At the transition-state theory on rev-vdW-DF2//r²SCAN+rVV10 (no better than guessing on published processes) level, the initial uptake of TiI4 with no inhibitor on bare Cu(111) versus methylated amorphous SiO2 (a model of SiOCH), with 2.8 Si-CH3 and 1.4 OH per nm² (precursor at 10 Pa) (remark: this method missed its lab check on sticking probabilities; first steps on ideal surfaces, not a film's selectivity; one patch of a glass that a learned potential made; the limits are for a further step that takes 1 s or no time; the slab may have a lower form; this approach missed its lab check on selectivity; uptake on Cu(111) may be too high) shows a lower limit of log10 of the uptake rate on Cu(111) over that on SiOCH (550 °C) of 1.3 and a upper limit of log10 of the uptake rate on Cu(111) over that on SiOCH (550 °C) of 4.4.